Crystal; Space group; Theory; Volume [A^3/atom]
Tl2CeU2S6; C2/m; r²SCAN+rVV10; 29.4